Calculated properties

Compound	Space group	Case	Method	Remark	Result
otherwise clean (110) surface of GaAs subjected to +1.5% strain in the surface plane	-	reaction H* + H* → H2(g) (recombinative desorption) at two bonded surface atoms (Ga-H and As-H), A = 1.39 nm² per surface cell	HSE06-D3(BJ)//r²SCAN+rVV10	r2SCAN+rVV10 missed its lab check on barriers; a higher saddle may lie on the way	E_act 1.46 eV; ΔE‡_rev (adsorbed products) 1.34 eV
Si–As bond breaking in the As-doped Si model cluster SiH2(OH)–AsH2 by NH2O⁻ in water	-	with 3 extra explicit water molecules and 1 M etchant, via an associative route	ωB97M-V/SMD//B3LYP-D4	this method missed its lab check	E_el(product complex) − E_el(separated reactants) -126.2 kJ/mol
zinc-blende CdTe	F-43m	Ag on Cd's site next to Na on Cd's site, charge 0, Cs symmetry, local vibrational mode: the 3rd highest of 4 found about its light atoms	r2SCAN meta-GGA	may lie within the host's longitudinal optical band	fraction of the mode's kinetic energy localized on the defect's Na atom 0.14; squared amplitude of the normalised mass-weighted eigenvector on a Cd atom 3.35 Å from the defect Na, larger of 2 such values 0.11; lower of the kinetic energy distribution (KED) fractions for the 2 cadmium atoms 3.35 Å from the defect's sodium 0.10; fractional contribution to the mode kinetic energy from a Cd atom in the neighbourhood of the defect 0.09; mode kinetic energy fraction on Ag at 3.18 Å from the defect's Na 0.06; squared amplitude of the normalised mass-weighted eigenvector on a Te atom 3.12 Å from the defect Na, larger of 2 such values 0.05
In-Zn-O in the amorphous phase (In:Zn at. ratio 1:3)	-	Zn atom (with a share of the trapped electrons; neighbours O at 1.92, 1.99 and 2.13 Å; nearest metal Zn at 2.39 Å; 1.83 Å from the defect) at an O vacancy with one H 3.9 Å away (charge -1; as H on metal; the missing O was bonded to 1 In and 3 Zn; the metals nearest to the vacant site are Zn at 1.5 Å, Zn at 1.7 Å, Zn at 1.8 Å, Zn at 2.6 Å and Zn at 2.9 Å)	LAK on r²SCAN geometries	such values missed their lab check; a learned potential made the glass; metals trap two of the electrons, and in HSE06 such forms are almost never as stable as charge +1	⁶⁷Zn C_Q 25.2 MHz; EFG tensor asymmetry 0.68
monoclinic HfO2	-	tungsten–calcium complex (WHf–CaHf), charge -2, spin 1, about C1 symmetry, nucleus: Hf with 7 O at 2.05 to 2.23 Å, 3.41 Å from the atom with the most spin	HSE06 hybrid DFT	-	integrated spin magnetization in the atom's Voronoi volume 0.003 electrons; atomic d spin population ρ_d (PAW sphere) 0.002 electrons
the reaction SiH2I2* → SiHI2* + H* on Ni/Si-terminated NiSi(111) precovered with 1.3 iPr-amd per nm²	-	1.54 nm² cell, iPr-amd: N,N'-diisopropylacetamidinate	harmonic transition-state theory on rev-vdW-DF2	this method missed its lab check on clean surfaces' barriers; an adsorbed state may be short-lived	log10(k_f/s⁻¹) at 200 °C 11.3; log10(k_f/s⁻¹) at 300 °C 11.4; log10(k_f/s⁻¹) at 400 °C 11.5
c-BN	-	hydrogen–beryllium complex (H_i–Be_B), charge -1, spin 1/2, about C3v symmetry, nucleus: H with 1 Be at 1.49 Å and 3 B at 1.62 Å, part of the defect and with the most spin	HSE06 hybrid DFT	this charge is never the stable one	smallest-magnitude principal value of the ¹H hyperfine tensor 1278 MHz; middle principal ¹H HFC value by magnitude 1278 MHz; ¹H A-tensor principal component of greatest magnitude 1283 MHz
an extra In atom in amorphous TaC	-	relaxed from the largest voids, mean over sites	r2SCAN meta-GGA	a learned potential made the glass	net Bader charge on In at the saddle point of the lowest-barrier jump 0.42 e; Bader volume of In at the saddle point of the lowest-barrier hop 17.8 Å^3; magnetic moment of In at the saddle point of the jump with the lowest migration barrier 0 μ_B; distance between In and the closest neighboring atom at the saddle point of the lowest-barrier jump 2.18 angstrom
hydrogen interstitial (H_i) in the vicinity of the bixbyite In2O3(001)–amorphous Al2O3 interface	-	2.3 Å into bixbyite In2O3 from interface 1, bonded to 1 O in charge state +1 and to 2 In in charge state -1	HISS	one site in one model; shallow levels aren't counted	charge state stable throughout the bixbyite In2O3 bandgap 1 e
reconstructed hydroxylated tetragonal SrTiO3(001), SrO-terminated, with OH bridging two Sr and lattice OH, after replacing 5.0 OH per nm² by Br	-	reaction OH(surface) + HBr(g) → Br(surface) + H2O(g), surface area of 1.21 nm² per cell	HSE06//r²SCAN+rVV10	not checked against measurements; a rebuilt layer, which a real surface needn't reach	ΔE_r averaged over coverage from 0 to this value -0.87 eV; mean energy of reaction for raising the coverage from 3.3 per nm² to this value -0.46 eV
an interstitial N2 molecule in amorphous In-Ga-Zn oxide (In:Ga:Zn = 1:3:2)	-	mean over sites beside voids	DD-PBE0	a learned potential made the glass; not checked against measurements; a lower hop is often missed; one hop doesn't show how mobile it is	minimum activation energy for a single N2 diffusion jump in the 0 charge state 1.77 eV
H loss from SiH3Cl* to give SiH2Cl* and H* on the Si-terminated (112) facet of tetragonal-phase MoSi2 already carrying 16.9 F adatoms per nm²	-	in-plane cell area 1.24 nm²	harmonic transition-state theory on rev-vdW-DF2	this method missed its lab check on clean surfaces' barriers; the layer has a lower arrangement that the search missed; the surface itself rearranges; the layer rearranges into a higher form than its reference, and a lower one may exist; may include a further rebuilding of the surface	log10 of the reactive sticking coefficient at 300 °C, neglecting site blocking by the layer -17.2
F_O in amorphous In-Ga-Zn-O (In:Ga:Zn = 1:2:1)	-	O site with Zn–O = 1.99 Å, In–O = 2.16, 2.23 Å and Ga–O = 2.18 Å before defect formation	HSE06 hybrid DFT	a learned potential made the glass; not checked against measurements; one site in one model	Fermi level, counted upwards from the conduction band minimum, at which the ion takes two electrons and parts into a neutral O vacancy and a distant ion (charge +1) 0.31 eV
substitutional N on an O site near the amorphous SiO2/amorphous InGaZnO4 interface	-	in the amorphous InGaZnO4, 3.0 Å away from interface 1	HISS	one site in one model; a metastable level in HSE06; the glass itself may hold the carrier; includes a wider rearrangement of the stack; an unsure charge correction; its depth differs with its charge; the same calculation in HSE06 missed its lab check	defect level (+4/+3) above E_V of a-InGaZnO4 3.29 eV; defect level (+3/+2) above E_V of a-InGaZnO4 3.05 eV
bare Au(111)	-	ordered monolayer of the phosphonic acid C12H11O3P (R-PO(OH)2 → RPO3H* + ½ H2, R = biphenyl-4-yl), 3.92 molecules per nm², 2 per cell	BEEF-vdW on rev-vdW-DF2 geometries	this kind of calculation missed its lab check; such changes were mostly too negative; without the herringbone reconstruction	work function difference (coated minus uncoated) -0.67 eV
gas-phase dissociation Nb(NtBu)F → NbF + NtBu	-	-	CCSD(T)//ωB97X-D3(BJ)	not checked against measurements; some of this molecule's thresholds have a large triples correction	bond cleavage energy at 0 K 5.65 eV
first transition state in the aqueous cleavage of the Sn-O bond of Sn(CH3)(OH)2-OSn(OH)2CH3 (a cluster model of a tin-oxo resist) by H3PO4	-	3 further explicit waters, etchant at 1 mol/L, a path on which the metal first binds the new group; at this point: Sn-O forms	ωB97M-V/SMD//B3LYP-D4	-	Sn-O Wiberg bond order (bond to the leaving group) 0.42; charge of the central Sn in Knizia's intrinsic atomic orbital scheme 1.84 e; net atomic charge of the leaving O from IAO population analysis -0.85 e; Wiberg bond index (WBI) for the incipient Sn–O bond 0.06
Ge-site-doped SiGe (F-43m) with 7.3×10²⁰ V atoms per cm³ (3.12% of that sublattice)	-	non-SOC calculation, ordered alloy host at its undoped r2SCAN lattice constants, periodic neutral impurity array	r2SCAN meta-GGA	the same calculation in HSE06 missed its lab check	optical mass m_opt of the pristine host in the rigid-band approximation (RBA) at equivalent hole doping 0.317 m_0; unscreened plasma energy E_p for an equal density of holes in the frozen band structure of the undoped crystal 1.78 eV
splitting of CCHCHCHCC* into CCHCHCHC* + C* on Si-terminated TiSi(210) (b < c < a axis setting)	-	-	RPBE//rev-vdW-DF2	not checked against measurements; the surface itself rearranges	reaction energy relative to isolated adsorbed species, without coadsorbate interactions 0.79 eV
InGaZnO4	P2/m	N on O's site next to a vacancy of In, Ga and Zn ordered in rows, charge +1, spin 1/2, on the In site with 6 O at a mean 2.19 Å and the O site with 1 Ga and 3 In at a mean 2.15 Å, about C1 symmetry, nucleus: O with 1 N at 1.37 Å and 2 In at 2.21 to 2.26 Å, 1.37 Å from the atom with the most spin	r²SCAN on HSE06 geometries	-	nuclear quadrupole coupling constant of ¹⁷O -10.7 MHz; integrated spin magnetization in the atom's Voronoi volume 0.136 electrons
fluorinated rutile SnO2(110) surface with F coverage of 9.3 nm⁻²	-	reaction Sn* + 4 F* + HI(g) → Sn vacancy + SnF3I(g) + HF(g) at a top Sn atom (originally bonded to 5 O and 1 F), surface area of 1.29 nm² per cell	RPBE//r²SCAN+rVV10	r2SCAN+rVV10 missed its lab check on which materials etch; sensitive to the slab's thickness	overall reaction energy per removed atom 1.94 eV
amorphous In-Ga-Zn oxide (In:Ga:Zn = 4:1:1)	-	O atom (bonded to 3 In and 1 Ga at 1.89 to 2.40 Å), defect-free, quenched sample 6	HSE06 on r²SCAN geometries	such values missed their lab check; a learned potential made the glass	¹⁷O quadrupole coupling C_Q (eQV_zz/h) -5.67 MHz
Pca2₁ Hf0.5Zr0.5O2 with 3.12% Ba on cation sites, compensated by vacancies on 1.56% of O sites	-	ε = -3% (biaxial), (001) film, Zr16Hf15BaO63 SQS supercell, uniform P reversal, oxygen moving across the cation planes via a Pbcm structure	HSE06 on r²SCAN+rVV10 geometries	-	theoretical band-gap energy (at the transition state) 5.23 eV
Sc(OH)2Br···H2O precursor complex on the gas-phase protolysis pathway to Sc(OH)3 + HBr	-	multiplicity = 1	PW6B95-D3(BJ)//ωB97X-D3(BJ)	not checked against measurements	relative enthalpy at 298 K (vs. separated reactants) -96.3 kJ/mol